Simulation summary

DFT (LDA) predicts that Fe₃PtNi₂ [P3m1, no. 156] (lattice parameters set to Ru₃PtNi₂ values) (remark: doubtful) has a magnetocrystalline anisotropy energy (MAE, easy axis positive) of 0.094 meV/atom and a MCA energy density (+ easy axis, − easy plane) of 1.205 MJ/m³.

DFT (PBEsol) gives FeAu2In [Pmmm] (remark: doubtful) a magnetocrystalline anisotropy energy (MAE, easy axis positive) of 0.217 meV/atom.

WC gives RbMnBi [P4/nmm, no. 129] (remark: not the ground state; doubtful) a magnetocrystalline anisotropy energy (MAE, easy axis positive) of -0.959 meV/atom and a MCA energy density (+ easy axis, − easy plane) of -4.688 MJ/m³.

rVV10 predicts that RhNi₄ [I4/mmm, no. 139] (remark: doubtful: the k-mesh, or the interpolation on it, may be too coarse) has a magnetocrystalline anisotropy energy (MAE, easy axis positive) of 0.050 meV/atom and a MCA energy density (+ easy axis, − easy plane) of 0.680 MJ/m³.

DFT (PBEsol) gives Ta₂VFe₃ [R3̄m, no. 166] (+4.5% biaxial strain parallel to (0001), zero out-of-plane strain) (remark: doubtful) a magnetocrystalline anisotropy energy (MAE, easy axis positive) of 0.312 meV/atom and a MCA energy density (+ easy axis, − easy plane) of 3.558 MJ/m³.

DFT (LDA) predicts that Mn2CoNi [Cmmm] (remark: doubtful) has a magnetocrystalline anisotropy energy (MAE, easy axis positive) of 0.021 meV/atom, a MCA energy density (+ easy axis, − easy plane) of 0.329 MJ/m³ and an orbital part of the moment on the most strongly magnetic element of 0.006 μ_B.

WC gives CoRu₂Cu [P4/mmm, no. 123] (remark: doubtful) a magnetocrystalline anisotropy energy (MAE, easy axis positive) of -0.030 meV/atom and a MCA energy density (+ easy axis, − easy plane) of -0.393 MJ/m³.

DFT (PBEsol) predicts that Co₃Pt₂ [P3̄m1, no. 164] (lattice parameters set to Co₃Ni₂ values) (remark: doubtful) has a magnetocrystalline anisotropy energy (MAE, easy axis positive) of 0.062 meV/atom and a MCA energy density (+ easy axis, − easy plane) of 0.954 MJ/m³.

DFT (LDA) predicts that PtCo₂Pd [P3m1, no. 156] (remark: doubtful) has a magnetocrystalline anisotropy energy (MAE, easy axis positive) of 0.189 meV/atom and a MCA energy density (+ easy axis, − easy plane) of 2.410 MJ/m³.

BEEF-vdW predicts that FePt₆In [P4/mmm, no. 123] (remark: doubtful) has a magnetocrystalline anisotropy energy (MAE, easy axis positive) of -0.085 meV/atom and a MCA energy density (+ easy axis, − easy plane) of -0.851 MJ/m³.

DFT (PBEsol) predicts that CrIr₇ [Fm3̄m, no. 225] ((111) plane strained biaxially by -1.5%) (remark: doubtful) has a magnetocrystalline anisotropy energy (MAE, easy axis positive) of 0.011 meV/atom.

rev-vdW-DF2 gives 1T-VTe2 [P-3m1] (remark: doubtful) a magnetocrystalline anisotropy energy (MAE, easy axis positive) of -0.209 meV/atom and a MCA energy density (+ easy axis, − easy plane) of -1.351 MJ/m³.

DFT (LDA) predicts that Cr3Co [Pm-3n] (+0.8% uniaxial strain along [001]) (remark: doubtful) has a magnetocrystalline anisotropy energy (MAE, easy axis positive) of -0.001 meV/atom, a MCA energy density (+ easy axis, − easy plane) of -0.021 MJ/m³, an orbital part of the moment on the most strongly magnetic element of 0.019 μ_B, a strain energy of 0.918 meV/atom and a uniaxial stress σ (positive in tension) of 3.529 GPa.

When FePt3 (chemically disordered, Fm-3m) is measured, the magnetic anisotropy constant is 0.006 MJ/m³ (film, uniaxial Ku, disordered by ion irradiation). DFT (PBEsol) predicts that FePt₃ [I4/mmm, no. 139] (+1.5% biaxial strain parallel to (001), zero out-of-plane strain) (remark: doubtful) has a magnetocrystalline anisotropy energy (MAE, easy axis positive) of -0.194 meV/atom, a MCA energy density (+ easy axis, − easy plane) of -2.110 MJ/m³ and an orbital part of the moment on the most strongly magnetic element of 0.092 μ_B.

DFT (PBEsol) gives FeCu₂Au [R3̄m, no. 166] (remark: doubtful: the k-mesh, or the interpolation on it, may be too coarse) a magnetocrystalline anisotropy energy (MAE, easy axis positive) of 0.055 meV/atom and a MCA energy density (+ easy axis, − easy plane) of 0.671 MJ/m³.

DFT (PBEsol) predicts that Ti2FeN [P63/mmc] (remark: doubtful) has a magnetocrystalline anisotropy energy (MAE, easy axis positive) of -0.019 meV/atom and a MCA energy density (+ easy axis, − easy plane) of -0.263 MJ/m³.